{"formula": "PtPdNi2Si2", "sg": "P3m1", "xc": "LDA", "volume [Å³ per atom]": 12.8}
{"formula": "ordered Sn0.5Ge0.5O", "sg": "P4/nmm", "xc": "MS2", "calculated widest gap near the Fermi level [eV]": 0.857, "calculated gap between filled and empty levels [eV]": 0.857}
{"formula": "ordered W0.25Mo0.75", "sg": "R-3m", "case": "(0001) surface plane, 4.6 Å film", "xc": "PBE", "mean distance to the nearest neighbour [Å]": 2.476, "distance between the film's outermost nuclei [Å]": 3.152, "shortest distance between two atoms [Å]": 2.412}
{"formula": "CrSe2 (chromium diselenide)", "case": "two-dimensional crystal", "xc": "PBE", "magnetic moment [μB per atom]": 0.72}
{"formula": "Ti3CN2", "sg": "I4/mmm", "case": "(001) surface, 19.1 Å film", "xc": "PET-MAD-S 1.6 (machine-learned potential)", "surface energy [J/m²]": 1.33}
{"formula": "LaYGeI2", "sg": "P2/m", "xc": "LDA", "remark": "doubtful: it includes the strain energy of another functional's geometry", "formation energy [eV per atom]": -1.47}
{"formula": "Sn2S2SeTe", "sg": "P1", "case": "Br substituting for S (site 4 of 4), 1 in 8", "xc": "optB88-vdW", "density of states within about 0.4 eV of the Fermi level [states/eV per atom]": 0.252}
{"formula": "HgBa2Ca2Cu3O8", "sg": "P4/mmm", "case": "neutral Cu vacancy (site 2 of 2), 32-atom cell", "xc": "PBE", "mean outward shift of the defect site's first shell of neighbours [Å]": 0.116, "largest shift of a host atom [Å]": 0.116}